monoclinic Sc$_2$TiSiO$_7$ (Cm, no. 8), (010) slab, 4.3 Å thick film by HSE03 → E$_{vac}$ − E$_{VBM}$ 6.1 eV
ZrSiO4, (001) film, about 13 Å thick by HSE06@PBE → E$_{vac}$ − E$_{VBM}$ 8.7 eV
TiSnSe4 (P21/m), sheet, 2 layers by r2SCAN+rVV10 → E$_{vac}$ − E$_{VBM}$ 5.8 eV
monoclinic In$_3$GaN$_4$ (Cm, no. 8), (010) slab, 5.2 Å thick film by PBEsol+D3(BJ) → E$_{vac}$ − E$_{VBM}$ 5.2 eV
rhombohedral GST124 (R3m, no. 160), free-standing 2D crystal, 1 monolayer by r2SCAN+rVV10 (remark: doubtful) → E$_{vac}$ − E$_{VBM}$ 5.4 eV
tetragonal sodium tetrathiostannate (P$\bar{4}$2$_1$c, no. 114), (001) slab, 10.4 Å thick film by DFT-LDA → E$_{vac}$ − E$_{VBM}$ 6.1 eV
tetragonal Sn$_3$GeO$_4$ (I4mm, no. 107), free-standing 2D crystal, 1 monolayer by TPSS → E$_{vac}$ − E$_{VBM}$ 5.5 eV
PbCdSSe (R3m), (11-20) surface, 4.0 Å film by GGA-PBE → E$_{vac}$ − E$_{VBM}$ 5.1 eV
monoclinic Pb$_3$SnO$_4$ (Pm, no. 6), free-standing 2D crystal, 1 monolayer by HSE06 hybrid DFT (remark: doubtful) → E$_{vac}$ − E$_{VBM}$ 5.6 eV
θ-aluminum oxide, (100) slab, 22.9 Å thick film by PBE+D3 → E$_{vac}$ − E$_{VBM}$ 6.8 eV
Sc2InAlN4 (R-3m), (11-20) surface, 6.3 Å film by DFT-LDA → E$_{vac}$ − E$_{VBM}$ 4.3 eV
monoclinic W$_2$S$_3$Se (Pm, no. 6), free-standing 2D crystal, 2 ML by DFT-LDA (remark: doubtful) → E$_{vac}$ − E$_{VBM}$ 5.5 eV
monoclinic SnGeS$_2$ (Cm, no. 8), (010) slab, 7.9 Å thick film by r2SCAN+rVV10 → E$_{vac}$ − E$_{VBM}$ 5.0 eV
germanium monotelluride, thin (11$\bar{2}$0)-oriented layer, thickness ~13 Å, Pb replacing the outermost Ge atoms by GGA-PBE → E$_{vac}$ − E$_{VBM}$ 4.1 eV
thortveitite-type cadmium pyroarsenate, (110) slab, 16.4 Å thick film by PBE+D3 → E$_{vac}$ − E$_{VBM}$ 7.3 eV
rhombohedral WSSe (R3m, no. 160), free-standing 2D crystal, 1 monolayer by DFT-LDA (remark: doubtful) → E$_{vac}$ − E$_{VBM}$ 6.0 eV
GeSiO4 (Cmmm), (010) surface, 12.3 Å film by PBEsol+D3 → E$_{vac}$ − E$_{VBM}$ 7.8 eV
trigonal Zn$_2$SeTe (P3m1, no. 156), (11$\bar{2}$0) slab, 6.1 Å thick film by WC → E$_{vac}$ − E$_{VBM}$ 5.6 eV
monoclinic Cd$_5$HgSe$_3$Te$_3$ (Cm, no. 8), (010) slab, 20.0 Å thick film by GGA-PBEsol → E$_{vac}$ − E$_{VBM}$ 5.3 eV
tetragonal SrCaTe$_2$ (P4/mmm, no. 123), (110) slab, 16.2 Å thick film by GGA-PBEsol → E$_{vac}$ − E$_{VBM}$ 4.5 eV
tetragonal LaZnSbO (P4/nmm, no. 129), (100) slab, 8.4 Å thick film by GGA-PBEsol → E$_{vac}$ − E$_{VBM}$ 3.0 eV
tetragonal InAl$_2$AsSb$_2$ (I$\bar{4}$m2, no. 119), (100) slab, 8.6 Å thick film by PBEsol+D3(BJ) → E$_{vac}$ − E$_{VBM}$ 4.7 eV
wurtzite magnesium selenide, (11$\bar{2}$0) slab, 8.4 Å thick film by revTPSS → E$_{vac}$ − E$_{VBM}$ 6.4 eV
α-cristobalite GeO2 (P41212), (001) surface, 7.3 Å film by SCAN → E$_{vac}$ − E$_{VBM}$ 8.5 eV